Simulation summary

At the rev-vdW-DF2 level, BF₃ adsorbed on the clean W(110) surface (molecular adsorption, coverage 0.88 nm⁻²) shows a shortest B_ads–W_surf bond distance of 2.46 angstrom.